{"compound": "Sn2CuCoTa2", "space_group": "P3m1", "method": "PET-OMat-S (machine-learned potential)", "bulk modulus [GPa]": 131}
{"compound": "HLuO2", "space_group": "Pmn21", "method": "PET-OMAD-S (machine-learned potential)", "bulk modulus [GPa]": 105}
{"compound": "NaCl-type hafnium(IV) carbide", "lab value": "bulk modulus 241 GPa (298 K)", "method": "SevenNet-0 (machine-learned potential)", "bulk modulus [GPa]": 257}
{"compound": "elemental silicon-I", "lab value": "bulk modulus 98 GPa (isothermal)", "method": "r²SCAN", "bulk modulus [GPa]": 96}